{"formula": "Re2Al3Ge", "sg": "No. 99", "xc": "r2SCAN", "energy of formation [eV/atom]": -0.28}